DFT results

elemental tin (Sn) [R-3] / r2SCAN / length of lattice vector a: 11.38 angstrom / unit-cell parameter c: 6.723 angstrom / ρ: 6.270 g/cm3 / mean nearest-neighbor separation: 2.866 angstrom; vs observed: Sn (white (β), I41/amd): density = 7.28 g/cm³ (298 K)
ZnPd₅Se [P4/mmm] / PBEsol / ΔH_f: -0.33 eV/atom
AlGaInP₃ [Cm], pressure: 2 GPa / PBEsol+D3(BJ) / direction-averaged hole mass m_h (harmonic mean): 0.269 mₑ
WC-type molybdenum monophosphide / TPSS / N(E) within ~0.2 eV of E_F: 0.384 states/eV per atom / mean carrier speed at the Fermi energy: 6.299 10⁵ m/s
Al₃P₂As [Imm2] / HSE06@PBE / calculated band-gap energy: 2.15 eV
SiGe5N8 [R-3m], +6.75% shear strain between [11-20] and [1-100] / PBEsol / mean nearest-neighbor separation: 1.910 angstrom / shortest Si–neighbor distance in the first coordination shell: 1.901 angstrom / distance from Si to its farthest first-shell neighbor: 1.942 angstrom
Ga₂InAsSb₂ [Cm] / LDA / ΔH_f: -0.15 eV/atom
FeTeS [Pmn2₁], sheared by +6.75% between the [001] and [100] axes / PBEsol / mean nearest-neighbor separation: 2.328 angstrom / shortest Te–neighbor distance in the first coordination shell: 2.446 angstrom / distance from Te to its farthest first-shell neighbor: 2.593 angstrom
Ir2NiSi6 [I4/mmm] / optB88-vdW / N(E) within ~0.2 eV of E_F: 0.292 states/eV per atom
IrScSi₃ [I4mm] / SCAN (remark: doubtful: it includes the strain energy of another functional's geometry) / ΔH_f: -0.69 eV/atom
RuCo2Ni2Si10 [I4mm], at 12 GPa / r2SCAN / calculated band-gap energy: 0.00 eV
cubic perovskite KNiF3 [Pm-3m], +1.5% biaxial strain in the (001) plane / PBE0 (remark: not the ground state) / maximum atom-resolved spin moment: 1.830 μB; vs observed: unstrained KNiF3 (perovskite, Pm-3m): ordered moment = 2.2 μB (for Ni)